Calculated properties

Compound, Case, Method, Remark, "Shortest interfacial Cl–Rh bond, adsorbate Cl to surface Rh [Å]"
chlorine adatom on nitrogen-precovered rhodium (111) (6.0 × 10¹⁴ N atoms/cm²), surface cell area 1.01 nm², rev-vdW-DF2, the layer has a lower arrangement that the search missed, 2.41